r2SCAN predicts that a Ga atom (bonded to 4 O; 2.87 Å from the defect) at an O vacancy (charge +2; the missing O was bonded to 2 Ga and 1 Zn; nearest metals Zn at 2.1 Å, Ga at 2.3 Å, Ga at 2.9 Å, Ga at 3.0 Å and Zn at 3.7 Å) in amorphous phase of In-Ga-Zn-O with 1:2:1 cation stoichiometry (remark: such values missed their lab check; a learned potential made the glass; the sign means little, as η is near 1) has a ⁷¹Ga quadrupole coupling constant (C_Q) of 21.1 MHz and an electric-field-gradient (EFG) asymmetry η of 0.97.

r²SCAN-D4/SMD//B3LYP-D4 predicts that Mo–O bond cleavage in MoO$_{2}$(OH)-OMoO$_{2}$OH (a cluster model of MoO$_{3}$) by OH⁻ in aqueous solution (3 further explicit waters, etchant at 1 mol/L, hydrolysis) (remark: this method missed its lab check; the change with temperature is unreliable; the metal has fewer neighbors than in many solids, so may react far more easily than its film; the metal may hold too few waters; ωB97M-V's barriers on metals are below measured ones; forms with a further bridge, which can be much lower, were left out) has a log₁₀(k$_{TST}$/s⁻¹) per bond (80 °C, [etchant] = 1 M) of 9.4.